Calculated properties

crystal, space group, system, theory, 50% thermal conductivity accumulation frequency at 100 nm grain size [cm^-1], 90% thermal conductivity accumulation frequency at 100 nm grain size [cm^-1]
rhombohedral La2CoMnO6, -, 300 K, r2SCAN+U, 104, 411
Ho1 Nb1 O6 Sr2, No. 14, 600 K, r2SCAN, 64, 261
As1 La1 O1 Zn1, No. 166, 300 K, r2SCAN, 68, 135
Fe1 Mg14 O16 Sr1, No. 47, 300 K, r2SCAN+U, 175, 443